{"compound": "InSiTeS2", "system": "sheet", "method": "PBEsol+D3(BJ)", "remark": "doubtful: it includes the strain energy of another functional's geometry", "mixing enthalpy ΔH_mix with respect to InSiTe3 and InSiS3 in the same 2D structure [meV atom⁻¹]": 9.552}